Calculated properties

formula, space group, experiment, method, static k value
Cu3 Fe4 Nd1 O12, #204, -, "r2SCAN+U, with PBEsol+U's ε∞", 28.3
As2 La4 O9, #1, -, r2SCANh, 9.7
α-Bi₂Ti₄O₁₁, -, "static permittivity = 47 (ceramic, at microwave frequency)", r2SCANh, 50.9
weberite Sr₂Sb₂O₇, -, -, r2SCAN meta-GGA, 13.4
Ba2 O4 Ti1, #14, -, r2SCAN meta-GGA, 14.6
Sc2S3, Fddd, -, r2SCAN meta-GGA, 19.5
Cu2InBSe4, I-4, -, r2SCAN meta-GGA, 11.8
NdZnSbO, P4/nmm, -, HSEsol, 21.9
MgHgSe2, I-42d, -, r2SCAN+rVV10, 12.7
orthorhombic CrVO4, Cmcm, -, "r2SCAN+U, with HSE06's ε∞", 8.9
ZrSi2O6, C2/c, -, r2SCANh, 8.8
Ga2 Mg1 N4 Si1, #31, -, r2SCAN+rVV10, 9.0
K2 O12 Te3 V1, #166, -, "r2SCAN, with HSE06's ε∞", 25.5
gadolinium gallium garnet (Gd₃Ga₅O₁₂), -, "static permittivity = 12.08 (garnet, single crystal, 298 K)", "r2SCAN, with HSE06's ε∞", 12.8
Ba2 O1 Te1, #129, -, HSEsol, 15.3
Fe2 O10 P3, #11, -, "r2SCAN+U, with HSE06's ε∞", 17.7
Al2 In1 N3, #36, -, r2SCANh, 9.4
Ba3Fe2WO9, P63mc, -, "r2SCAN+U, with HSE06's ε∞", 26.9
Cd1 S3 Zn2, #43, -, r2SCANh, 8.6
YCr(BO3)2, R-3, -, "r2SCAN+U, with HSE06's ε∞", 10.7
rhombohedral BiFeO3, R3c, "static permittivity = 40 (300 K, at 9.4 GHz)", "r2SCAN+U, with HSE06's ε∞", 42.4
Al4 Cd1 O7, #15, -, r2SCAN0, 8.9
russellite Bi₂WO₆, -, "static permittivity = 60 (russellite, 298 K)", r2SCAN meta-GGA, 41.2
F6 Li1 Na2 Ti1, #14, -, "r2SCAN+U, with HSE06's ε∞", 8.0